- Sc2Se [Pnma, orthorhombic]: LDA (remark: doubtful: it includes the strain energy of another functional's geometry) formation energy -1.16 eV atom⁻¹
- LiBa4Bi3O12 [Im-3m]: optB88-vdW (remark: doubtful: it includes the strain energy of another functional's geometry) formation energy -2.00 eV atom⁻¹
- ordered Mg0.25Zn0.75Se0.25S0.25Te0.5 [C2, monoclinic]: HSE06 formation energy -0.84 eV atom⁻¹
- ZrCoC [P-62m, hexagonal]: r²SCAN+rVV10 formation energy -0.39 eV atom⁻¹
- MgIrZn2 [I-4m2, tetragonal]: PBEsol formation energy -0.24 eV atom⁻¹
- BaSn2O3 [Pca21, orthorhombic]: r2SCAN formation energy -1.94 eV atom⁻¹
- SrPb2Te2Se [Immm, orthorhombic]: PET-MAD-S 1.6 (machine-learned potential) formation energy -1.09 eV atom⁻¹
- NbCoNi3Ag [R3m, rhombohedral]: LDA formation energy -0.16 eV atom⁻¹
- CdSbO3 [R3]: SevenNet-l3i5 (machine-learned potential) formation energy -1.21 eV atom⁻¹
- SrLa2P [R3m, rhombohedral]: r2SCAN formation energy -0.83 eV atom⁻¹
- MgTl2ZnF6 [P4/mmm]: r²SCAN+SOC formation energy -2.67 eV atom⁻¹
- Zr3S2Se4 [C2/m, monoclinic]: SevenNet-0+D3(BJ) (machine-learned potential) formation energy -1.43 eV atom⁻¹
- WMoSSe3 [P2/m]: MS1 (remark: doubtful: it includes the strain energy of another functional's geometry) formation energy -0.61 eV atom⁻¹
- Sc3GaO [Cmcm]: r²SCAN+rVV10 formation energy -1.71 eV atom⁻¹
- ordered In0.8Ga0.2P0.2As0.8 [Cm, monoclinic]: HSE06 formation energy -0.37 eV atom⁻¹
- Cd4Zn3S7 [Imm2, orthorhombic]: r2SCAN formation energy -0.88 eV atom⁻¹